Computed values

Within r²SCAN+D4, the (100) surface of Cs2CuAuI6 (I4/mmm) (16.1 Å film) (remark: doubtful: it includes the strain energy of another functional's geometry) is found to have a surface energy σ of 0.14 J/m2.

Nb4Sn3 (I4/mmm) was studied in PET-OMat-S (machine-learned potential), where its stiffness matrix element C44 equals 59.04 GPa, its Poisson's ratio (Voigt–Reuss–Hill average) equals 0.296, its polycrystalline P-wave velocity equals 4.989 km/s, its S-wave velocity of the polycrystalline material equals 2.687 km/s and its θD^el equals 329.5 K.

Within HSE06 hybrid DFT, a (001) film of Nb2Cu (about 9 Å thick, with V for the outermost Nb) is found to have a calculated band gap Eg of 0.00 eV.

Within AM05, the (110) surface of Ag4Zn (C2/m) (10.2 Å film) is found to have a mean density of states in a window of roughly ±0.2 eV centred on EF of 0.311 states/eV per atom.

Within WC, a slab cut parallel to the (001) plane of Fe4Zn3 (about 10 Å thick ({100} on the underlying cubic axes)) is found to have a magnetization M of 1.02 μB per atom.

Within DFT (PBEsol), substitutional Sb on the Sn site (site 2 of 4) in ZrMn6AlSn5 (P-6m2) (6.67% Sb) is found to have a total spin moment ms of the cell of 36.45 μB and a highest spin magnetic moment among all atomic sites of 2.209 μB.

A neutral Ga antisite on the Ca site in Ca2Ni2GaC (Immm) (24-atom cell) was studied in r2SCAN meta-GGA, where its maximum displacement of a host atom from its unrelaxed position equals 0.194 angstrom.

Sc4Co3Ge (P4/mmm) was studied in DFT (PBEsol), where its average volume per atom equals 15.5 A^3/atom.

Within BLYP, CuPd5AuSn (Amm2) (remark: doubtful: it includes the strain energy of another functional's geometry) is found to have an enthalpy of mixing ΔH_mix from the P-6m2 end members Cu6AuSn and Pd6AuSn of -52.35 meV per atom.

The (100) surface of Ba2Au5Ga (I4mm) (13.0 Å film) was studied in r2SCAN meta-GGA (remark: doubtful: the cells may differ in a second way, such as a distortion that only some of them made, so their differences needn't come from the stated change), where its surface energy σ equals 0.70 J/m2.

Pd5Au2Te (C2/m) was studied in r²SCAN+SOC, where its mean density of states in a window of roughly ±0.4 eV centred on EF equals 0.592 states/eV per atom.

Within DFT (PBEsol), CaRuP (P4/nmm) is found to have a stiffness matrix element C33 of 32.97 GPa, a stiffness matrix element C44 of 48.72 GPa, a Poisson's ratio (Voigt–Reuss–Hill average) of 0.181, a polycrystalline P-wave velocity of 4.848 km/s, a S-wave velocity of the polycrystalline material of 3.026 km/s and a θD^el of 376.6 K.

Substitutional As on the S site (site 1 of 6) in PbCd5S6 (Pm) (1 in 12) was studied in DFT (PBEsol), where its calculated largest gap near EF equals 0.852 eV and its calculated energy of the lowest unoccupied state relative to the highest occupied state equals 0.000 eV.

CsSnSbBr6 (P312) was studied in r2SCAN meta-GGA, where its ΔEf equals -1.15 eV per atom.

Within SevenNet-l3i5 (machine-learned potential), Sc2ZrN3 (Immm) is found to have a bulk modulus B of 208 GPa.

The (001) surface of LaAuS2 (Pmma) (11.5 Å film) was studied in r2SCAN meta-GGA, where its electron affinity χ equals 3.53 eV.